DFT results

r2SCAN+rVV10 run on monoclinic HfSe₂Te₂Ti (Pm, No. 6) finished: electronic DOS in a window of about ±0.2 eV centered on the Fermi energy = 0.279 states/eV per atom
DFT (PBE) run on cubic CoMoSi (F-43m, No. 216) finished: electronic DOS in a window of about ±0.2 eV centered on the Fermi energy = 1.264 states/eV per atom, Fermi velocity averaged over the Fermi surface = 1.809 10⁵ m/s, spin polarisation of the electronic states near the Fermi level = 52.57 %, largest local magnetic moment (spin contribution) = 0.444 μB
DFT (PBEsol) run on rhombohedral Mo₆W (R-3, No. 148), (11-20) slab, 17.6-Å-thick slab finished: electronic DOS in a window of about ±0.2 eV centered on the Fermi energy = 0.680 states/eV per atom
DFT (PBE) run on rock-salt zirconium nitride (Fm-3m, No. 225), (110) slab, 6.5-Å-thick slab finished: electronic DOS in a window of about ±0.2 eV centered on the Fermi energy = 0.467 states/eV per atom
DFT-LDA run on BaMnGe (P4/nmm), (100) surface, 7.9 Å film (remark: doubtful: this method may have relaxed the cell to another structure than the given one) finished: electronic DOS in a window of about ±0.2 eV centered on the Fermi energy = 0.926 states/eV per atom, spin polarisation of the electronic states near the Fermi level = 4.39 %, largest local magnetic moment (spin contribution) = 1.997 μB
DFT (PBEsol) run on cubic AsLiRh₂ (Fm-3m, No. 225), (110) slab, 10.3-Å-thick slab finished: electronic DOS in a window of about ±0.2 eV centered on the Fermi energy = 0.426 states/eV per atom
DFT (PBE) run on fcc cobalt, (001) slab, 5.3-Å-thick slab finished: electronic DOS in a window of about ±0.2 eV centered on the Fermi energy = 1.513 states/eV per atom, spin polarisation of the electronic states near the Fermi level = -78.66 %, largest local magnetic moment (spin contribution) = 1.936 μB
DFT (PBE) run on CoAl4 (R-3m), (10-11) surface, 4.9 Å film finished: electronic DOS in a window of about ±0.2 eV centered on the Fermi energy = 0.535 states/eV per atom, spin polarisation of the electronic states near the Fermi level = -0.84 %, largest local magnetic moment (spin contribution) = 0.883 μB
DFT (PBEsol) run on orthorhombic AlIn₃Pt₂ (Cmmm, No. 65), (010) slab, 6.3-Å-thick slab finished: electronic DOS in a window of about ±0.2 eV centered on the Fermi energy = 0.502 states/eV per atom
RPBE run on cubic Co₃Mn (Pm-3m, No. 221), (111) slab, 7.9-Å-thick slab (remark: doubtful) finished: electronic DOS in a window of about ±0.2 eV centered on the Fermi energy = 1.836 states/eV per atom
DFT (PBEsol) run on AlRhCo2 (Pmmm), (110) surface, 8.4 Å film finished: electronic DOS in a window of about ±0.2 eV centered on the Fermi energy = 1.241 states/eV per atom, spin polarisation of the electronic states near the Fermi level = -52.15 %, largest local magnetic moment (spin contribution) = 1.460 μB
DFT (PBEsol) run on TiMoN (P3m1), (11-20) surface, 6.0 Å film finished: electronic DOS in a window of about ±0.2 eV centered on the Fermi energy = 0.672 states/eV per atom